Calculated properties

Q: What does SCAN give for pyrite-type GeN2?
A: The cell volume per atom is 8.6 Å^3/atom.

Q: What does WC give for Mg3Zn2Sn [P4/mmm]?
A: The cell volume per atom is 19.3 Å^3/atom.

Q: What does r²SCAN+D3(BJ)-ATM give for gallium silicide (Ga6Si5) [R-3c]?
A: The cell volume per atom is 18.6 Å^3/atom.

Q: What does SOGGA11 give for Y2ScPt6Pd3 intermetallic [C2/m] (+0.75% biaxial strain in the (010) plane)?
A: The cell volume per atom is 17.0 Å^3/atom.